Compound & Symmetry & System & experimental value & Theory & Calculated bandgap [eV] \\
\hline
Na & Im-3m & at 8 GPa & Na (bcc, Im-3m) at ambient pressure: band gap 0 eV (a metal, no gap) & LDA & 0.00 \\
GaYN₂ & No. 115 & at 5 GPa & - & rSCAN & 0.86 \\